Computed values

DFT (r2SCAN) predicts that substitutional vanadium on the Nb site in Heusler NbCo₂Al (Fm3̄m, no. 225) (site fraction 1/8) has a DOS within ~0.4 eV of EF of 0.260 states/eV per atom, a spin polarisation near the Fermi level of 90.01 %, a net spin magnetization integrated over the cell of 16 Bohr magnetons and a highest spin magnetic moment among all atomic sites of 1.184 Bohr magnetons.
N12 predicts that a neutral V-on-Cu antisite in VAu6Cu (Pmmm) (32-atom cell) has a DOS within ~0.4 eV of EF of 0.849 states/eV per atom, a spin polarisation near the Fermi level of 8.87 %, a net spin magnetization integrated over the cell of 3.248 Bohr magnetons and a highest spin magnetic moment among all atomic sites of 2.367 Bohr magnetons.
DFT (r2SCAN) gives Hf substituting for Gd in GdNiGa4 (P21/m) (1 in 4) a DOS within ~0.4 eV of EF of 0.296 states/eV per atom, a spin polarisation near the Fermi level of -1.36 %, a net spin magnetization integrated over the cell of 21.26 Bohr magnetons and a highest spin magnetic moment among all atomic sites of 7.090 Bohr magnetons.
N12 predicts that substitutional Se on the Sb site in LaYSbBi (R3m, no. 160) (site fraction 1/7) has a DOS within ~0.4 eV of EF of 0.247 states/eV per atom.
r2SCAN+D3(BJ)-ATM gives Bi₃Se₄ (R3̄m, no. 166) a DOS within ~0.4 eV of EF of 0.373 states/eV per atom.
DFT (LDA) gives neutral antisite Ag on the Au sublattice (next to 3 Ag, 4 Au and 5 Zn) in Au₅Ag₄Zn₄ (P1̄, no. 2) (26-atom simulation cell) (remark: doubtful) a DOS within ~0.4 eV of EF of 0.303 states/eV per atom.
DFT-PBEsol gives Y₃AsTe₂ (P3̄m1, no. 164) a DOS within ~0.4 eV of EF of 0.472 states/eV per atom.
optB88-vdW gives a neutral Cr vacancy defect in ZrCrB (P4/nmm, no. 129) (24-atom simulation cell) a DOS within ~0.4 eV of EF of 0.820 states/eV per atom.
r2SCAN+rVV10 predicts that substitutional Pb on the Ga site in D03 Fe₃Ga (site fraction 1/8) has a DOS within ~0.4 eV of EF of 0.752 states/eV per atom, a spin polarisation near the Fermi level of -55.51 % and a highest spin magnetic moment among all atomic sites of 2.734 Bohr magnetons.
optB88-vdW predicts that a neutral Rh vacancy defect in Ca₂IrRh₃ (R3̄m, no. 166) (24-atom simulation cell) (remark: doubtful: the average over energy may be far from the value at the Fermi level itself, and can even change the other way) has a DOS within ~0.4 eV of EF of 0.970 states/eV per atom.
DFT-PBEsol predicts that the neutral He interstitial in Hf₂FeSi₂ (C2/m, no. 12) (30-atom simulation cell) has a DOS within ~0.4 eV of EF of 0.552 states/eV per atom.
DFT (LDA) gives NbMoSi₂C₄ (P3m1, no. 156) a DOS within ~0.4 eV of EF of 0.478 states/eV per atom.
DFT-PBEsol gives neutral antisite Zr on the Mg sublattice in MgZrAuAg (F4̄3m, no. 216) (32-atom simulation cell) a DOS within ~0.4 eV of EF of 0.603 states/eV per atom.
HSE12 gives MgPd₂As (Pnma, no. 62) a DOS within ~0.4 eV of EF of 0.222 states/eV per atom.
DFT-PBEsol gives a neutral Ge vacancy (next to 2 Ge, 4 Sc and 3 Y) in YScGe2 (Pmc21) (32-atom cell) a DOS within ~0.4 eV of EF of 0.579 states/eV per atom.
r2SCAN+SOC gives Ba₇ZrCa₄Au₄ (Cm, no. 8) (intermediate pair) a DOS within ~0.4 eV of EF of 0.991 states/eV per atom.
r2SCAN+rVV10 gives D022 NbPd3 (I4/mmm) a DOS within ~0.4 eV of EF of 0.468 states/eV per atom.
DFT (LDA) predicts that Mg₂CdSc₃Ta₃ (Fmm2, no. 42) (remark: doubtful: the average over energy may be far from the value at the Fermi level itself, and can even change the other way) has a DOS within ~0.4 eV of EF of 0.701 states/eV per atom.
hybrid DFT (HSE06) predicts that Au substituting for Rh (site 2 of 2) in NbRh (P2/m) (1 in 12) has a DOS within ~0.4 eV of EF of 0.686 states/eV per atom.
BEEF-vdW gives neutral antisite Y on the Sr sublattice in SrMg₂Y (P4/mmm, no. 123) (32-atom simulation cell) a DOS within ~0.4 eV of EF of 0.993 states/eV per atom.
DFT (r2SCAN) predicts that a neutral Ti-on-Ir antisite in TiIr2In (I4/mmm) (32-atom cell) has a DOS within ~0.4 eV of EF of 0.389 states/eV per atom.
r2SCAN+SOC gives Ta₃Mo₂ (I4/mmm, no. 139) a DOS within ~0.4 eV of EF of 0.864 states/eV per atom.
HISS gives substitutional Na on the Zr site (site 1 of 2) in Hf₂Zr₂NbN₅ (C2, no. 5) (site fraction 1/6) a DOS within ~0.4 eV of EF of 0.194 states/eV per atom.
DFT-PBEsol predicts that Ag₄Sb₃AsSe₄ (Pm, no. 6) has a DOS within ~0.4 eV of EF of 0.131 states/eV per atom and a ΔH_mix relative to AgSbSe (Pnma) and AgAsSe (Pnma) of -0.716 meV per atom.
DFT (r2SCAN) gives substitutional Sb on the Nb site (7-fold site) in Nb₅Te₄ (I4/m, no. 87) (site fraction 1/15) a DOS within ~0.4 eV of EF of 0.579 states/eV per atom.
hybrid DFT (HSE06) predicts that neutral antisite Al on the Ru sublattice in MoRu₄Al₃ (P4/mmm, no. 123) (32-atom simulation cell) (remark: doubtful: the average over energy may be far from the value at the Fermi level itself, and can even change the other way) has a DOS within ~0.4 eV of EF of 0.216 states/eV per atom.
hybrid DFT (HSE06) predicts that a neutral Nb-on-Pd antisite in NbRhPtPd (I-4m2) (32-atom cell) has a DOS within ~0.4 eV of EF of 0.420 states/eV per atom.
DFT (LDA) predicts that a neutral Nb-on-Sn antisite (site 3 of 3) in SrNb6Sn6 (P6/mmm) (26-atom cell) has a DOS within ~0.4 eV of EF of 0.642 states/eV per atom.
HISS gives TiV₂Sn (P4₂/mmc, no. 131) a DOS within ~0.4 eV of EF of 0.828 states/eV per atom.
hybrid DFT (HSE06) predicts that a neutral Si vacancy defect (site 7 of 7) in ordered Sn₀.₅Si₃.₅C (Cm, no. 8) (30-atom simulation cell) has a DOS within ~0.4 eV of EF of 0.043 states/eV per atom.
HSE03 gives a neutral Ge-on-Al antisite in BaAlGe (P63/mmc) (48-atom cell) a DOS within ~0.4 eV of EF of 0.415 states/eV per atom.
DFT-PBEsol predicts that a neutral Ru vacancy defect in NbRu₂Fe (Fm3̄m, no. 225) (32-atom simulation cell) has a DOS within ~0.4 eV of EF of 0.779 states/eV per atom, a spin polarisation near the Fermi level of -17.53 %, a net spin magnetization integrated over the cell of 34.6 Bohr magnetons and a highest spin magnetic moment among all atomic sites of 3.207 Bohr magnetons.